Calculated properties

MACE-MPA-0 (machine-learned potential) predicts that BaCdCu4O6 (barium cadmium copper oxide) in C2/m has a Debye temperature derived from elastic moduli of 295.5 K.

DFT-PBEsol gives Rb4Hg2O (rubidium mercury oxide) in C2/m a Debye temperature derived from elastic moduli of 95.13 K.

DFT-PBEsol gives Rh2ZnGe (rhodium zinc germanide) in P4/mmm a Debye temperature derived from elastic moduli of 326.1 K.

MACE-MPA-0 (machine-learned potential) gives Fe2Pt6Ni intermetallic in Fmmm a Debye temperature derived from elastic moduli of 302.6 K.

DFT-PBEsol gives Sc5SbSe5 in C2/m a Debye temperature derived from elastic moduli of 351.9 K.

optB88-vdW gives Pd3Pt3AlIn in C2/m a Debye temperature derived from elastic moduli of 270.8 K.

DFT-PBEsol predicts that Hf2Mo3Si4 (hafnium molybdenum silicide) in P2_1/c has a Debye temperature derived from elastic moduli of 454.2 K.

DFT-PBEsol gives Y6PtZn5 intermetallic in Cmmm a Debye temperature derived from elastic moduli of 273.9 K.